{"compound": "CoNi7", "space_group": "Fm-3m", "method": "r²SCAN+rVV10", "average volume per atom [Å³ per atom]": 10.5}
{"compound": "RhCo2Ni", "space_group": "Pmm2", "system": "+0.75% biaxial strain in the (001) plane", "method": "DFT (LDA)", "net spin moment [Bohr magnetons per atom]": 1.11}